Simulation summary

| Compound | Space group | Theory | Shortest La–X distance (X any atom) [Å] |
|---|---|---|---|
| lanthanum oxide LaO2 | C2/m | r²SCAN | 2.404 |